| Crystal | Case | Theory | Remark | Result |
|---|---|---|---|---|
| bare TiN(100) versus amorphous SiO2 with 4.1 OH per nm² | initial uptake of MoOCl4 after the inhibitor aniline (100 Pa; a full layer wherever it stays), precursor at 10 Pa | transition-state theory on optB88-vdW//r2SCAN+rVV10 (no better than guessing on published processes) | r2SCAN+rVV10 missed its lab check on sticking probabilities; first steps on ideal surfaces, not a film's selectivity; one patch of a glass that a learned potential made; the limits are for a further step that takes 1 s or no time; the slab has a lower form; this approach missed its lab check on selectivity; uptake on TiN(100) is rough | lower bound of log10 of the TiN(100)-to-SiO₂ uptake-rate ratio at 250 °C -10.1; lower bound of log10 of the TiN(100)-to-SiO₂ uptake-rate ratio at 400 °C -10.9; lower bound of log10 of the TiN(100)-to-SiO₂ uptake-rate ratio at 550 °C -11.4; upper bound of the log10 uptake-rate ratio of TiN(100) to SiO₂ at 250 °C -2.1; upper bound of the log10 uptake-rate ratio of TiN(100) to SiO₂ at 400 °C -1.9; upper bound of the log10 uptake-rate ratio of TiN(100) to SiO₂ at 550 °C -1.7 |
| SiH₂Cl on the Si-terminated TiSi₂(111) slab (Strukturbericht C54, initial Br adatom density 8.8 per nm²) | periodic surface cell of 1.36 square nanometres | rev-vdW-DF2 | the surface itself rearranges; the layer has a lower arrangement that the search missed; the search may have missed a lower arrangement of the layer; may include a further rebuilding of the surface; the layer is metastable | shortest Si_ads–Si_surf distance 2.40 Å; Si-H bond length of the adsorbed species 1.49 Å; Si-Cl bond length of the adsorbed species 2.08 Å |
| amorphous multicomponent oxide with In, Ga and Zn cations in a mole ratio of 2:1:2 | O atom (bonded to 1 In and 3 Zn; 3.73 Å from the defect) at interstitial H (charge +1; as a hydroxyl; nearest metals Ga at 2.3 Å, Zn at 2.5 Å, In at 2.5 Å, Ga at 2.6 Å and Zn at 2.9 Å) | LAK on r2SCAN geometries | such values missed their lab check; a learned potential made the glass | ¹⁷O NMR quadrupolar coupling parameter C_Q 1.46 MHz |
| (411)-twinned interface between two C11b MoSi₂ crystals | - | DFT-PBEsol | not checked against measurements; may not be converged; the cut leaves faces that lie above the crystal's plain ones | work of separation 3.88 J/m^2 |
| NH₂(a) + O(a) → NH(a) + OH(a) on TaSi₂(101̄2) (Si-terminated) | - | r2SCAN+rVV10//rev-vdW-DF2 | the same calculation in rev-vdW-DF2 missed its lab check; the surface itself rearranges; the barrier may be too low, as DFT didn't follow the whole path | ETS − EIS, with the reactants adsorbed separately as the initial state 1.23 eV |
| product adduct in the gas-phase ligand-exchange reaction of ZnCl₂ with Al(CH₃)₃ to give Zn(CH₃)Cl and Al(CH₃)₂Cl | singlet state | PBE0-D3(BJ)//ωB97X-D3(BJ) | not checked against measurements | relative enthalpy ΔH at 298 K (isolated reactants taken as zero) -155.6 kJ/mol |
| amorphous multicomponent oxide with In, Ga and Zn cations in a mole ratio of 1:1:4 | O atom (bonded to 1 In and 3 Zn; 2.95 Å from the defect) at an O vacancy (charge 0; the missing O was bonded to 4 Zn; nearest metals Zn at 1.7 Å, Zn at 1.9 Å, Zn at 1.9 Å, Zn at 3.0 Å and In at 3.4 Å) | LAK on r2SCAN geometries | such values missed their lab check; a learned potential made the glass | ¹⁷O NMR quadrupolar coupling parameter C_Q 1.56 MHz |
| Ru(0001) surface with a 1/4 ML p(2×2) oxygen adlayer in hcp hollow sites | C atom (in C2H6N; bonded to 3 H and N; C-N 1.47 Å) of the adsorbed product of the step Ti(NMe2)4 → Ti(NMe2)3* + NMe2*, surface coverage 0.99 nm⁻² | PBEsol ΔSCF on r2SCAN+rVV10 geometries | not checked against measurements; the product may have lower forms | C 1s BE shift vs. C bonded to 3 H and N in Ti(NMe2)4(g) (adsorbate-free surface WF added) -0.32 eV |